{"formula": "Zr7TaC4N4", "sg": "Pm, monoclinic", "case": "Bi_Zr center (site 3 of 7), 1 out of 21", "xc": "HSEsol", "electronic DOS in a window of about ±0.4 eV centered on the Fermi energy [states/eV per atom]": 0.226}
{"formula": "Cu3AgAl4O8", "sg": "R-3m, rhombohedral", "xc": "LDA", "hole effective mass mh* harmonically averaged over directions [mₑ]": 1.081}
{"formula": "PtTe2", "sg": "P-3m1, trigonal", "case": "Ti_Pt center, doped with 11.1% titanium", "xc": "r²SCAN", "lattice parameter a [angstrom]": 3.998, "unit cell dimension c [angstrom]": 5.852, "doped-site bond distance d_avg, averaged over the 6 nearest neighbours [angstrom]": 2.772, "relative change in mean atomic volume [%]": 3.821}
{"formula": "Mg2ZnSi(010) surface", "sg": "Amm2, orthorhombic", "case": "9.7 Å thick layer", "xc": "r²SCAN", "WF [eV]": 4.16}
{"formula": "thortveitite-type Mn2P2O7", "case": "Bi_Mn center, 1 out of 8", "xc": "r2SCAN+rVV10", "remark": "not the ground state", "ΔE_sub [eV]": 3.60}
{"formula": "Ti3Pd5", "sg": "P4/mmm, tetragonal", "case": "Cr_Ti center (next to 10 Pd and 4 Ti), 1 out of 12", "xc": "PBEsol+DMFT", "largest long-lived d-shell local moment in the paramagnetic state [μ_B]": 4.045, "maximum instantaneous local moment of a d shell [μ_B]": 4.184}
{"formula": "Hf5Bi4(001) surface", "sg": "I4/m, tetragonal", "case": "7.6 Å thick layer", "xc": "HSE", "remark": "doubtful: it includes the strain energy of another functional's geometry", "specific surface energy [J m-2]": 1.23}
{"formula": "HfTi2NbN4", "sg": "P4mm, tetragonal", "case": "As_N center (next to 1 Hf, 4 Nb and 1 Ti), 1 out of 16", "xc": "BEEF-vdW", "electronic DOS in a window of about ±0.4 eV centered on the Fermi energy [states/eV per atom]": 0.369}